First-principles data

compound	space group	case	functional	remark	result
CsCl-type TiNi	-	-	DFT-r2SCAN	-	density of states N(E) averaged over approximately E_F ± 0.2 eV 1.266 states/eV per atom; mean magnitude of the group velocity on the Fermi surface 3.588 10⁵ m/s
Nb2BiO6	C2/m	-	DFT-PBEsol	-	ΔH_f -2.28 eV/atom
RbLiHgTe2	I-4m2, #119	cell parameters taken from CsLiHgTe2	LC-ωPBE	-	calculated bandgap 5.78 eV
CrPt4Ni3	I4/mmm, #139	-	PET-OMat-S (machine-learned potential)	without LO-TO splitting	maximum zone-center phonon frequency (no LO-TO splitting) 260 cm-1